{"compound": "In3P2Sb", "space_group": "I-4m2", "system": "(100) facet, film thickness 8.6 Å", "method": "DFT-LDA", "E_vac − E_VBM [eV]": 4.90}